Simulation summary

Q: What does r²SCAN+D3(BJ) give for Pt2S2SeTe in Pm (shear strain of +2.25% between the [010] and [100] directions)?
A: The lowest optical phonon at the zone centre (negative if imaginary) is 97.90 cm⁻¹.

Task: estimate the SevenNet-l3i5 (machine-learned potential) result for Pd3InC in Pm-3m.
Answer: lowest optical phonon at the zone centre (negative if imaginary) 25.35 cm⁻¹

Q: What does PET-MAD-S 1.6 (machine-learned potential) give for Rb2ThAu2Te4 in C2/m?
A: The lowest optical phonon at the zone centre (negative if imaginary) is 16.26 cm⁻¹.

Task: estimate the GGA-PBEsol result for Al5P2AsN2 in I-4m2 (at 6 GPa).
Answer: lowest optical phonon at the zone centre (negative if imaginary) 60.90 cm⁻¹, mean electronic relative permittivity 8.231 and long-wavelength refractive index (mean over directions) 2.869

Task: estimate the r²SCAN result for TaMnIrAl in F-43m (+1.5% uniaxial strain along [111], other dimensions held).
Answer: lowest optical phonon at the zone centre (negative if imaginary) 165.1 cm⁻¹

Q: What does r²SCAN give for Cs4Li4PoTe3 in I4mm?
A: The lowest optical phonon at the zone centre (negative if imaginary) is 45.72 cm⁻¹.

Q: What does GGA-PBEsol give for Pd3HgO6 in Cmmm?
A: The lowest optical phonon at the zone centre (negative if imaginary) is 75.33 cm⁻¹.

Task: estimate the HSE06+D3 result for rhombohedral WS2 (shear strain of +2.4% between the [11-20] and [1-100] directions).
Answer: lowest optical phonon at the zone centre (negative if imaginary) 307.5 cm⁻¹